DFT results

Compound  Case  Method  Remark  Initial-state indium 1s core-electron binding energy minus its mean value in the film without defects [eV]  Initial-state contribution to the In 1s binding energy shift, referenced to the same atom with no defect present [eV]
amorphous In-Ga oxide (In:Ga = 2:1)  In atom (bonded to 5 O; to 6 O without the defect; 3.32 Å from the defect) at interstitial H (charge -1; as H on metal; nearest metals In at 1.7 Å, In at 2.7 Å, In at 2.9 Å, In at 3.3 Å and In at 3.4 Å)  r2SCAN meta-GGA  not checked against measurements; a learned potential made the glass; usually not the lowest form at this charge; includes a lasting rearrangement of the glass; without the cell's charged background, about 0.2 eV higher per unit of positive charge; with the core hole its sign may differ  0.04  0.39
In<sub>2</sub>O<sub>3</sub> with an amorphous structure  In atom (with a share of the trapped electrons; neighbours O at 2.12, 2.17 and 2.19 Å; nearest metal In at 3.19 Å; 2.94 Å from the defect) at interstitial H (charge -1; as a hydroxyl; nearest metals In at 2.6 Å, In at 2.7 Å, In at 2.7 Å, In at 2.9 Å and In at 3.5 Å)  r2SCAN meta-GGA  not checked against measurements; a learned potential made the glass; it may ionize in a larger cell; metals trap two of the electrons, and in HSE06 such forms are almost never as stable as charge +1; includes a lasting rearrangement of the glass; without the cell's charged background, about 0.2 eV higher per unit of positive charge; with the core hole its sign may differ  0.39  0.05
amorphous oxide of In and Zn in the atomic ratio 2:1  In atom (bonded to 5 O; 2.74 Å from the defect) at interstitial H (charge -1; as a hydroxyl; nearest metals Zn at 2.1 Å, Zn at 2.4 Å, In at 2.7 Å, In at 2.8 Å and In at 2.9 Å)  r2SCAN meta-GGA  not checked against measurements; a learned potential made the glass; it may ionize in a larger cell; metals trap two of the electrons, and in HSE06 such forms are almost never as stable as charge +1; without the cell's charged background, about 0.2 eV higher per unit of positive charge; with the core hole its sign may differ  -0.09  0.21
amorphous oxide of In and Zn in the atomic ratio 5:1  In atom (with a share of the trapped electrons; neighbours O at 2.12, 2.13, 2.23 and 2.34 Å; nearest metal In at 2.90 Å; 1.53 Å from the defect) at an O vacancy (charge 0; the missing O was bonded to 3 In; nearest metals In at 1.5 Å, In at 1.9 Å, In at 2.7 Å, In at 2.8 Å and Zn at 2.9 Å)  r2SCAN meta-GGA  not checked against measurements; a learned potential made the glass; with the core hole its sign may differ  0.77  0.49
non-crystalline In–Ga–Zn oxide with [In]:[Ga]:[Zn] = 3:2:1  In atom (bonded to 5 O; 2.59 Å from the defect) at an O vacancy (charge +2; the missing O was bonded to 4 In; nearest metals In at 2.3 Å, In at 2.4 Å, In at 2.6 Å, In at 2.7 Å and Ga at 3.3 Å)  r2SCAN meta-GGA  not checked against measurements; a learned potential made the glass; the structure isn't a minimum in HSE06; without the cell's charged background, about 0.2 eV higher per unit of positive charge; with the core hole its sign may differ  0.07  0.12
non-crystalline In–Ga–Zn oxide with [In]:[Ga]:[Zn] = 10:1:1  In atom (bonded to 5 O; 3.75 Å from the defect) at interstitial H (charge -1; as a hydroxyl; nearest metals In at 2.7 Å, In at 2.8 Å, Zn at 2.9 Å, In at 3.2 Å and In at 3.3 Å)  r2SCAN meta-GGA  not checked against measurements; a learned potential made the glass; it may ionize in a larger cell; metals trap two of the electrons, and in HSE06 such forms are almost never as stable as charge +1; without the cell's charged background, about 0.2 eV higher per unit of positive charge; with the core hole its sign may differ  0.39  0.05